AlH(CH3)2 adsorbed on Al-terminated RuAl(100) precovered with 2.5 ethylcyclopentadienyl (EtCp) per nm², surface cell area 1.61 nm² by r2SCAN+rVV10//rev-vdW-DF2 (remark: the same calculation in rev-vdW-DF2 missed its lab check on clean surfaces; the layer rearranges into a higher form than its reference, and a lower one may exist; the search may have missed a lower arrangement of the layer; the clean surface's cell may differ in width) -> change in adsorption energy from the clean surface (positive if weaker) 0.68 eV
wurtzite AlN (space group P63mc), Pd on Al's site, net spin 3 μB at charge 0 and 2 μB at charge -1 by DD-r2SCAN (remark: such values missed their lab check) -> vertical emission energy if radiative (electron capture at charge 0) 3.08 eV, vertical photoionization energy (electron release from charge -1) 4.27 eV, vertical emission energy if radiative (hole capture at charge -1) 2.38 eV, vertical photoionization energy (hole release from charge 0) 3.56 eV
4H-CSi (space group P63mc), Al dopant on a Si site neighboring the C self-interstitial, 4H polytype, charge -1, on the Si site with 4 C at 1.88 to 1.89 Å and the C site with 4 Si at 1.88 to 1.90 Å, atom: Si with 5 C at 1.85 to 1.93 Å, 1.9 Å from the defect by HSE06 ΔSCF on r2SCAN geometries (remark: such values missed their lab check; the frozen core may make Si's shifts 10 to 20% too large) -> core-level Si 2p binding-energy shift (relative to the same site in the perfect crystal) -0.60 eV, core-level Si 2p binding-energy shift (relative to the mean over Si's sites in the perfect crystal) -0.58 eV
Si2N2O, recoiling Si atom, sinoite structure, axes c < b < a, bonded to 3 N and 1 O, 200-atom cell at 0 K, kicked along [-1 -0.34 0.94], 36° from pointing at a bonded neighbour, on a line that passes 0.9 Å from the N atom 3.8 Å ahead, one trajectory after a recoil of 32.6 eV by r2SCAN molecular dynamics -> potential energy over the perfect crystal's (at 37.44 fs) 22.19 eV, potential energy over the perfect crystal's (at 56.47 fs) 23.22 eV, potential energy over the perfect crystal's (at 81.71 fs) 24.84 eV, potential energy over the perfect crystal's (at 124.68 fs) 23.37 eV, potential energy over the perfect crystal's (at 185.62 fs) 22.07 eV, potential energy over the perfect crystal's (at 276.77 fs) 20.79 eV
CH2CHCHC* dissociation to CHCHCHC* + H* over Si-terminated HfSi(210) (lattice constants b < c < a) by r2SCAN+rVV10//rev-vdW-DF2 (remark: not checked against measurements) -> reaction energy (each species adsorbed separately) -0.05 eV
short-circuited Mo(110)/wurtzite Al0.67Sc0.33N(0001)/Mo(110) capacitor, 8 cation planes thick, ordered alloy with zigzag chains of the rarer cation, bcc Mo strained to fit the film, single domain, with Mg in place of all the outermost cations at its top interface, polarized away from the top interface, at the interface that the polarization points toward by r2SCAN+rVV10 (remark: not checked against measurements) -> areal density of contacts from the film's Al to the electrode's Mo 19.3 per nm², shortest length of contacts from the film's Al to the electrode's Mo 2.76 Å, mean length of contacts from the film's Al to the electrode's Mo 2.98 Å, areal density of contacts from the film's Sc to the electrode's Mo 15.7 per nm², shortest length of contacts from the film's Sc to the electrode's Mo 2.77 Å, mean length of contacts from the film's Sc to the electrode's Mo 3.43 Å
monoclinic HfO2 (space group P21/c), Nb on Hf's site next to Si on Hf's site, net spin 1 μB at charge -2 and 2 μB at charge -3 by r2SCAN meta-GGA (remark: may be a broken-symmetry spin state; the pair isn't bound at some charges; from an extrapolated curve; such values missed their lab check) -> relaxation energy (charge -3, from the geometry of charge -2) 0.83 eV, Huang Rhys factor (charge -3, from the geometry of charge -2) 17
PdSi (space group Pnma), freestanding (100) thin film (t = 0.56 nm), 8 atomic layers, Si termination top and bottom, bulk-truncated d12(Si–Pd) = 0.97 Å by r2SCAN meta-GGA (remark: this method missed its lab check on elements' work functions) -> work function 5.01 eV